Computed values

Q: What does DFT (PBEsol) give for antiperovskite Co3InN (spins ferromagnetic)?
A: The magnetic moment per atom is 0.52 μ_B/atom.

Q: What does MS2 give for Na2Ti2Sb2O [I4/mmm] (+2.4% biaxial strain in the (001) plane)?
A: The magnetic moment per atom is 0.22 μ_B/atom.

Q: What does PBE+U give for GdCoNi8Si2 [I41/amd]?
A: The magnetic moment per atom is 0.51 μ_B/atom.

Task: estimate the r2SCAN meta-GGA result for La3Al5CrO14 [C2].
Answer: magnetic moment per atom 0.09 μ_B/atom

Q: What does r2SCAN meta-GGA give for BaCr2F8 [I422]?
A: The magnetic moment per atom is 0.55 μ_B/atom.

Task: estimate the DFT-LDA result for VMn3O8 [R-3m] (+2.25% uniaxial strain along [11-20], other dimensions held).
Answer: magnetic moment per atom 0.80 μ_B/atom

Q: What does DFT-LDA give for VNbSe4 [P-6m2]?
A: The magnetic moment per atom is 0.10 μ_B/atom.

Q: What does RPBE give for Co5Ni3SiGe3 [P3m1]?
A: The magnetic moment per atom is 0.11 μ_B/atom.

Q: What does DFT (PBE) give for Ba2SnRuO6 [C2/m]?
A: The magnetic moment per atom is 0.20 μ_B/atom.

Task: estimate the DFT (PBEsol) result for CuFeF4 [Cmmm].
Answer: magnetic moment per atom 0.83 μ_B/atom

Q: What does r2SCAN meta-GGA give for Mn3GaN [Pm-3m] (-0.8% biaxial strain in the (001) plane)?
A: The magnetic moment per atom is 1.64 μ_B/atom.

Task: estimate the LDA (VWN) result for CuCo2Pd [P4mm].
Answer: magnetic moment per atom 0.88 μ_B/atom

Task: estimate the DFT (PBEsol) result for CuCr2O3 [C2/m].
Answer: magnetic moment per atom 0.17 μ_B/atom

Task: estimate the DFT (PBE) result for Cr9FeSi6 [I4/m].
Answer: magnetic moment per atom 0.65 μ_B/atom

Experimentally, BiFeO3 (perovskite) has a saturation moment per atom of 0.01 μB (in a saturating field, 5 K, weak ferromagnetism of canted antiferromagnet, epitaxial film, SQUID magnetometry).
Task: estimate the DFT (PBE) result for rhombohedral BiFeO3 (-0.75% biaxial strain in the (0001) plane).
Answer: magnetic moment per atom 0.00 μ_B/atom

Q: What does r2SCAN meta-GGA give for Fe2Co6NiSi3 [I4/mmm]?
A: The magnetic moment per atom is 1.21 μ_B/atom.